WMoC (space group P-3m1, trigonal) / PBEsol / C33: 519.8 GPa / C44: 145.7 GPa / ν_VRH: 0.284 / longitudinal wave speed cL in a polycrystal: 6.274 km/s / polycrystalline shear wave velocity: 3.445 km/s / Debye temperature derived from elastic moduli: 495.1 K
RbCuTe3 (space group C2/c), (001) surface, 7.7 Å film / PBEsol (remark: doubtful) / density of states within about 0.2 eV of the Fermi energy: 0.518 states/eV per atom
AgMnTiS4 (space group Imma, orthorhombic), In-for-Ti substitution, substituted fraction x = 1/4 / r2SCAN (remark: doubtful: it includes the strain energy of another functional's geometry) / energy of substitution: 2.82 eV
Ti10BC5Si4 (space group P2/m, monoclinic) / PET-MAD-S 1.6 (machine-learned potential) / polycrystalline shear wave velocity: 5.140 km/s / Debye temperature derived from elastic moduli: 727.2 K